DFT results

Crystal & Symmetry & Case & Method & Result \\
\hline
Bi$_{2}$Au$_{2}$CaBa & No. 164 & on the lattice of BaCaAu2Sb2 & LDA & average DOS within approximately ±0.2 eV of the Fermi level 0.085 states/eV per atom \\
Rh$_{2}$TaB$_{4}$ & No. 71 & -0.75% uniaxial strain along [001] & HSE06 & average DOS within approximately ±0.2 eV of the Fermi level 0.172 states/eV per atom; E$_{strain}$ 0.859 meV atom⁻¹; uniaxial tensile stress (negative in compression) -3.793 GPa \\